First-principles data

Crystal, System, Functional, Remark, "Integrated IR absorption intensity per cell, polarised along the surface normal [km/mol]"
bare Cu(111), "band of the in-plane vibration of H bonded to three Cu (the lower in wavenumber of 2 such; one mode per cell) at the reacting site after the step aniline → NHPh* + H* (aniline dissociates at a bond to H), 0.9 nm² cell", r2SCAN+rVV10, not checked against measurements; the product may have lower forms, 0.1
amorphous SiO2 surface model (OH coverage = 4.1 nm⁻²), "band of the bend of OH bonded to Si (mixed with the motion of the slab's own bonds; the lower in wavenumber of 2 such; one mode per cell) at the reacting site before the step O-H* + SiHCl3 → O-SiHCl2* + HCl, 1.5 nm² cell", r2SCAN+rVV10, "not checked against measurements; one small patch, and a learned potential made the glass; less sure, as it couples to atoms that were held", 20